Simulation summary

When Hg2SiF5 (Cm) is calculated with G0W0@r2SCAN, the occupied quasiparticle bandwidth from one-shot GW on r2SCAN is 9.53 eV.